Simulation summary

formula	symmetry	system	lab value	theory	remark	result
GaAlN2	Cm	(010) surface, 6.3 Å film	-	HSE06@PBE	-	electron affinity 3.29 eV
SnSSe	C2/m	2D sheet, 2 layers	-	PET-OMat-S+D3(BJ) (machine-learned potential)	-	cleavage energy 0.36 J/m2
Sn4TeS3	Pm-3m	-	-	PBE0	doubtful: it includes the strain energy of another functional's geometry	energy of mixing from SnTe and SnS in the Fm-3m structure 36.93 meV/atom
Pb4Hf3ZrS12	Pm	-	-	PET-OMAD-S+D3(BJ) (machine-learned potential)	-	shear modulus (Hill average) 27.46 GPa; Young's modulus (Hill average) 66.60 GPa; highest zone-centre vibration of the computed cell 338.0 cm⁻¹; energy of mixing from PbZrS3 and PbHfS3 in the Pnma structure 0.037 meV/atom; Poisson's ratio (Hill average) 0.213; longitudinal speed of sound in a polycrystal 3.241 km/s
ReVB4(11-20) surface	P-6m2	7.1 Å film	-	DFT (PBEsol)	-	work function 4.58 eV
CuNiCo3(010) surface	Imm2	3.5 Å film	-	DFT (PBE)	-	mean distance to the nearest neighbour 2.381 Å; distance between the film's outermost nuclei 2.206 Å; shortest distance between two atoms 2.342 Å
WMoTe4	Cm	sheet, 1 layer	-	PBE0@PBE	-	computed smallest direct gap 2.285 eV
plumbous bromide	P6_3mc	2D sheet, 1 layer	-	DFT-LDA	-	cleavage energy 0.13 J/m2
tin(II) tungstate(110) surface	I4_1md	9.5 Å film	-	DFT (PBEsol)	doubtful: the cell isn't fully relaxed	surface energy -0.32 J/m2
PbSbS2Br(100) surface	C2/m	6.8 Å film	-	PBE0@PBE	-	electron affinity 4.22 eV
W3Mo2	C2/m	-	-	EAM (force field)	-	volume 15.9 Å³/atom
manganese silicon nitride	Pna2_1	Ga incorporated on the Si sublattice, 1 in 8	-	DFT (PBE)	-	substitution energy 2.44 eV
CdMgSe2	R3m	neutral Se vacancy (next to 3 Cd and 1 Mg), 28-atom cell	-	DFT-LDA	-	computed widest gap near the Fermi level 1.638 eV; computed gap between filled and empty levels 1.638 eV
TaHfN2(11-20) surface	P-6m2	9.0 Å film	-	DFT (PBEsol)	-	surface energy 2.72 J/m2
Cd3ZnO4	P-43m	-	-	SevenNet-l3i5 (machine-learned potential)	-	volume 15.8 Å³/atom
Al9NbTaTi	Fmm2	Ga incorporated on the Al sublattice (next to 8 Al, 1 Nb, 1 Ta and 2 Ti), 1 in 27	-	DFT (PBE)	-	substitution energy 0.02 eV
Mg5ZnO6	C2/m	-	-	DFT (PBEsol)	-	computed widest gap near the Fermi level 3.452 eV; computed gap between filled and empty levels 3.452 eV
Cs2Pb2Br3Cl3	Fmmm	-	-	DFT (r2SCAN)	doubtful: the cell and its end members may not have kept one structure	energy of mixing from CsPbBr3 and CsPbCl3 in the Pm-3m structure 2.319 meV/atom
InAl3P2O10	P1	-	-	DFT (PBEsol)	-	energy of mixing from In2PO5 and Al2PO5 in the P-1 structure -117.3 meV/atom
CuPt-type AlInP2	-	-	Al0.5In0.5P (alloy, F-43m): smallest direct gap 2.61 eV (film, 6e+17 carriers per cm³, p-type cladding layer in laser structure, photoreflectance)	PBE0@PBE	-	computed smallest direct gap 3.040 eV
AlGa2Ta	I-4m2	-	-	PET-OMat-S (machine-learned potential)	-	shear modulus (Hill average) 79.38 GPa; Young's modulus (Hill average) 198.6 GPa; elastic constant C11 225.6 GPa; elastic constant C12 127.5 GPa; elastic constant C13 59.38 GPa; elastic constant C33 255.9 GPa
schiavinatoite (BNbO4)	-	(110) face, 6.7 Å film	-	DFT (PBE)	-	computed smallest direct gap 2.782 eV
GeSi5N8	R-3m	O incorporated on the N sublattice (next to 4 Si), 1 in 16	-	DFT (PBEsol)	-	lattice constant a 5.545 Å; lattice constant c 13.66 Å; mean distance from the doped site to its 4 nearest neighbours 1.979 Å; change in volume per atom 1.013 %
AlGaIn2O6	P-6m2	Cd incorporated on the Ga sublattice, 1 in 4	-	DFT (PBEsol)	-	lattice constant a 3.326 Å; lattice constant c 12.03 Å; mean distance from the doped site to its 5 nearest neighbours 2.110 Å; change in volume per atom 2.434 %